Simulation summary

DFT (r2SCAN) gives Ge5Te6 in R-3m, #166 a mean atomic volume of 28 A^3/atom. DFT (r2SCAN) gives the (30-31) surface of HfTi3 in P63/mmc a surface energy σ of 2.1 J m⁻². DFT (r2SCAN) gives Cu6CdO8 in Fm-3m (remark: the magnetic order is undecided) a total magnetic moment per atom of 0.1 μB/atom. hybrid DFT (HSE06) gives Ga4V2O9 in C2/m, #12 a theoretical minimum direct band gap of 3.28 eV, a ρ_calc of 5.41 g/cm³ and a formation energy with respect to competing phases of 4 meV/atom. DFT (r2SCAN) gives BaSr2MgSi2O8 in P-3m1, #164 an E_f of -3.3 eV atom⁻¹. hybrid DFT (HSE06) gives Mg7NiTa16O48 in Fmmm a theoretical electronic band gap of 4.5 eV. DFT (r2SCAN) gives the (101) surface of Hf2Co2Zn in Immm, #71 a surface energy σ of 2.2 J m⁻². r²SCAN+rVV10 gives UWC2 in Pnma, #62 an E_f of -0.4 eV atom⁻¹.